Computed values

| crystal | space group | case | method | result |
|---|---|---|---|---|
| BaSrHfS4 | P21/m | - | PBEsol | formation enthalpy -1.87 eV per atom |
| CaBiSe2Br | C2/m | -0.75% equibiaxial strain in (001) | MACE-MPA-0+D3(BJ) (machine-learned potential) | strain-induced change in total energy 0.706 meV/atom; mean in-plane stress σ∥ (positive = tensile) -0.523 GPa |